HSE06 on r²SCAN+rVV10 geometries run on polar Pca2₁ Hf0.5Zr0.5O2 containing Mg on 3.12% of cation sites together with compensating O-site vacancies on 1.56% of O sites, biaxially strained (+1%) (111) film, single Zr16Hf15MgO63 SQS, coherent polarization reversal by exchange of the polar and nonpolar spacer layers (remark: not checked against measurements; the band's highest image may be no saddle; may be too low, as this method's own top may lie elsewhere; another path to the same state is lower) finished: polarisation switching barrier = 51.4 meV per formula unit